DFT results

crystal; space group; system; functional; calculated smallest valence-to-conduction band gap at the same k-point [eV]
Cs2TlCl3; Immm; (001) biaxial strain, ε = -1.5%; WC; 4.025
spinel CdIn2O4; Fd-3m; +2.4% biaxial strain in the (111) plane; DFT (LDA); 0.837
ordered K1.5Li1.5P; R-3m; -; r2SCAN+D4; 1.851
CaMg2Ga2N4; Cm; same cell size and shape as CaMg2Al2N4; GW (G0W0 from r2SCAN); 3.270